First-principles data

r2SCAN+rVV10 predicts that Ba4SnTeBr2 (P2/m) has a states at Fermi level with spin-orbit coupling of 0.17 per eV per atom.

r2SCAN predicts that orthorhombic CaLaGa2 (Amm2) has a wavelength (dip in reflectance) of 700 nm and a reflectance (dip in reflectance) of 47 %.